Compound & Case & Functional & Remark & Result \\
\hline
phosphorus occupying an indium lattice site near the interface of HfO₂ on In-terminated InP(001) & 3.6 Å into the InP from interface 1, the upper cation-terminated (001) face of InP against HfO2, at a site bonded to 4 P & DFT-r2SCAN & one site in one model; includes a wider rearrangement of the stack; its depth differs with its charge; the same calculation in HSE06 missed its lab check & effective correlation energy U for defect charge q = +1 -0.63 eV; effective correlation energy U for defect charge q = 0 0.78 eV \\
Si dangling bond (three Si back bonds) near the interface of ZrO₂/SiO₂/Si(001) & 0.7 Å into the Si from interface 4, the lower (001) face of Si against SiO2 & DFT-HSE06 & one site in one model; this method failed its lab check & effective correlation energy U for defect charge q = 0 0.85 eV \\
substitutional N at the O site in a-InGaZnO with In:Ga:Zn = 1:1:4 & at an O site originally bonded to Zn at 1.87 Å, Zn at 1.92 Å, Zn at 1.93 Å, In at 2.24 Å & HSE06 (relaxed in HSE06) & a learned potential made the glass; not checked against measurements, and a related check on crystals missed; one site in one model & effective correlation energy U_eff -0.09 eV \\
substitutional N at the O site in a-InGaZnO with In:Ga:Zn = 1:1:2 & at an O site originally bonded to Ga at 1.86 Å, Ga at 1.88 Å, Zn at 1.99 Å & HSE06 (relaxed in HSE06) & a learned potential made the glass; not checked against measurements, and a related check on crystals missed; one site in one model; includes a lasting rearrangement of the glass & effective correlation energy U_eff 0.80 eV \\
self-trapped holes (a peroxide at charge +2) in amorphous Ga-Zn oxide (Ga:Zn = 5:1) & on atoms within a few Å of an O site at the top of the valence band, originally bonded to Ga at 1.81 Å, Zn at 1.88 Å, Zn at 1.96 Å & DD-PBE0 & a learned potential made the glass; not checked against measurements, and a related check on crystals missed; a single hole may be bound too weakly; one site in one model & effective correlation energy U_eff 0.32 eV \\
N_O in low-density a-InGaZnO₄ (4.75 g/cm³) & at an O site originally bonded to Ga at 1.83 Å, Zn at 2.00 Å, In at 2.06 Å & DFT-HSE06 & a learned potential made the glass; not checked against measurements, and a related check on crystals missed; a single hole may be bound too weakly; one site in one model & effective correlation energy U_eff 0.89 eV \\
O vacancy defect near the interface of an amorphous Al₂O₃ film with a β-Ga₂O₃(-201) substrate & 0.7 Å into the amorphous Al2O3 from interface 2, at a site bonded to 2 Al + 2 Ga & HISS & one site in one model; a lower structure may be missing; the same calculation in HSE06 missed its lab check & effective correlation energy U for defect charge q = +1 -0.21 eV \\
oxygen vacancy (V_O) in the vicinity of the Si₂N₂O/Si(001) interface & 2.8 Å into the amorphous Si2N2O from interface 2, at a site bonded to 2 Si & DFT-HSE06 & one site in one model; this method missed its lab check & effective correlation energy U for defect charge q = +1 -0.76 eV \\